Task: estimate the vdW-DF3-opt2 result for substitutional Pb on the Mg site in MgPt₂ (I4₁/amd, no. 141) (1 out of 8).
Answer: density of states N(E) averaged over approximately EF ± 0.4 eV 0.447 states/eV per atom

Task: estimate the r²SCAN result for HfTaW₂Si₂ (110) (Fmm2, no. 42) (4.4 Å thick film).
Answer: density of states N(E) averaged over approximately EF ± 0.2 eV 0.660 states/eV per atom

Q: What does PET-OMAD-S (machine-learned potential) give for YNbN₂ (010) (Pnma, no. 62) (4.9 Å thick film)?
A: The surface energy σ is 2.03 J m⁻².

Q: What does HSE06 give for Ca₃Y (100) (P4/nmm, no. 129) (9.4 Å thick film)?
A: The calculated bandgap is 0.00 eV.

Task: estimate the HSEsol result for the (110) surface of Ru4FeGa5 (P4/mmm) (8.4 Å film).
Answer: calculated bandgap 0.00 eV

Q: What does PBEsol give for substitutional Fe on the Mo site (15-fold site) in Mo₄Ni₃ (Cmmm, no. 65) (1 out of 16)?
A: The spin polarization near EF is -5.05 %, the total spin magnetic moment of the cell is 2.425 μ_B and the maximum site-projected spin moment is 2.261 μ_B.

Task: estimate the HSE06+D3(BJ) result for Zr substituting for Bi (3-fold site) in Bi2TeO5 (Aem2) (1 in 8) (remark: doubtful: it includes the strain energy of another functional's geometry).
Answer: substitutional energy -4.87 eV

Task: estimate the AM05 result for substitutional Zn on the Ga site in Mg₄RhGa (I4/mcm, no. 140) (1 out of 4) (remark: doubtful: it includes the strain energy of another functional's geometry).
Answer: substitutional energy 0.30 eV

Task: estimate the HSE06 result for the (100) surface of LaNiGa3 (I-4m2) (8.4 Å film).
Answer: E_vac − EF 3.74 eV

Task: estimate the PBEsol+DMFT result for a thin film exposing the (110) face of Cs₂Rh₂NiS₄ (approximately 8 Å thick, indexed in the ordered unit cell, with O on the outermost S sites).
Answer: largest long-lived d-shell local moment in the paramagnetic state 0.385 μ_B, maximum instantaneous local moment of a d shell 1.311 μ_B and quasiparticle mass enhancement 1/Z 1.425

Task: estimate the MACE-MPA-0 (machine-learned potential) result for substitutional Mn on the Co site in CoPdP (P4/nmm, no. 129) (1 out of 8).
Answer: substitutional energy 0.21 eV

Task: estimate the PBEsol result for Sn₂Si₅C (Pm, no. 6).
Answer: formation energy per atom 0.31 eV per atom

Task: estimate the mTASK result for an isolated sheet of Al₂Si₂P₃Br₃ (P31m, no. 157) (4 monolayers).
Answer: calculated bandgap 2.41 eV

Q: What does HSE06 give for B19 MoRh (Pmma)?
A: The density of states N(E) averaged over approximately EF ± 0.2 eV is 0.628 states/eV per atom and the ⟨vF⟩ is 6.464 10⁵ m/s.

Task: estimate the r²SCAN+D4 result for In₃GaN₂As₂ (Cm, no. 8) (remark: doubtful: it includes the strain energy of another functional's geometry).
Answer: formation energy per atom -0.17 eV per atom

Q: What does HSE06 give for LaPdP (112̄0) (P6₃/mmc, no. 194) (4.2 Å thick film)?
A: The IP is 3.88 eV.

Q: What does PBEsol give for Pb₇S₅Se₂ (Cm, no. 8)?
A: The cell parameter a is 7.293 Å, the b-axis length is 12.64 Å and the c is 24.21 Å.

Q: What does HSE06 give for Sc₃Ir₂In₃ (101̄0) (P6̄2m, no. 189) (19.2 Å thick film)?
A: The E_vac − EF is 3.51 eV.

Task: estimate the HSE03 result for a thin film exposing the (0001) face of Mn₂Bi₃ (film thickness ~9 Å).
Answer: magnetization M 1.57 μB/atom

Q: What does PBEsol give for Rb₂N₃I (100) (P4/mbm, no. 127) (15.5 Å thick film)?
A: The CBM depth below vacuum is 1.36 eV.

Task: estimate the HSE06 result for Ti₈In (001) (I4/mmm, no. 139) (3.9 Å thick film).
Answer: calculated bandgap 0.00 eV

Task: estimate the r²SCAN result for substitutional As on the Sb site (4-fold site) in Sr₂Ag₄BiSb₃ (C222, no. 21) (1 out of 9).
Answer: cell parameter a 6.606 Å, b-axis length 6.628 Å, c 12.05 Å, average distance from the dopant site to its 4 nearest neighbors 2.777 Å and atomic volume change ΔΩ/Ω0 -1.313 %

Task: estimate the PBEsol result for a thin film exposing the (101) face of calcium chloride (CaCl₂) (~14 Å thick, outermost Cl replaced by I).
Answer: IP 6.46 eV

Q: What does HISS+SOC give for CsO₃Br (112̄0) (R3m, no. 160) (6.4 Å thick film)?
A: The IP is 7.90 eV.